{"formula": "S1 Se1 Ti1", "case": "iron-for-titanium substitution in a sheet, x_Fe = 14.3%", "xc": "LDA", "net μ_spin per cell [μ_B]": 2, "maximum spin magnetic moment on a single atom [μ_B]": 1.367}
{"formula": "zinc-blende aluminum phosphide", "sg": "F-43m, No. 216", "case": "selenium-for-phosphorus substitution, 1 in every 16 substituted", "xc": "mBJ", "remark": "doubtful", "net μ_spin per cell [μ_B]": 0.095, "maximum spin magnetic moment on a single atom [μ_B]": 0.001}
{"formula": "ordered Ge0.5Si0.5O2", "sg": "Cmmm, No. 65", "case": "neutral vacant germanium site, +2% biaxial strain in the (001) plane ({001} in the parent tetragonal cell), 24-atom supercell", "xc": "rSCAN", "net μ_spin per cell [μ_B]": 3.965, "maximum spin magnetic moment on a single atom [μ_B]": 0.532}
{"formula": "Hf1 S2 Se2 Sn1", "sg": "C2, No. 5", "case": "antimony-for-tin substitution, 1 in every 5 substituted", "xc": "r²SCAN", "net μ_spin per cell [μ_B]": 1, "maximum spin magnetic moment on a single atom [μ_B]": 0.123}
{"formula": "Cu6Hg3As4S12", "sg": "R3", "case": "P substituting for S (site 4 of 4), 1 in 12", "xc": "PBEsol", "remark": "doubtful", "net μ_spin per cell [μ_B]": 0.268, "maximum spin magnetic moment on a single atom [μ_B]": 0.035}
{"formula": "ordered Hf0.25Zr0.75S0.5Se1.5", "sg": "Pm, No. 6", "case": "neutral vacant selenium site (site 2 of 6), 24-atom host supercell", "xc": "PBE+D3(BJ)", "remark": "doubtful: the moment doesn't fit the electron count, so bands are partly filled on this k-mesh", "net μ_spin per cell [μ_B]": 1.463, "maximum spin magnetic moment on a single atom [μ_B]": 0.217}
{"formula": "paraelectric antimony sulfoiodide", "case": "silicon-for-antimony substitution, 1 in every 8 substituted", "xc": "r2SCAN+D3(BJ)", "net μ_spin per cell [μ_B]": 0.998, "maximum spin magnetic moment on a single atom [μ_B]": 0.265}
{"formula": "wurtzite cadmium telluride", "sg": "P6_3mc, No. 186", "case": "gallium-for-cadmium substitution, x_Ga = 5.56%", "xc": "vdW-DF2", "remark": "doubtful", "net μ_spin per cell [μ_B]": 0.481, "maximum spin magnetic moment on a single atom [μ_B]": 0.082}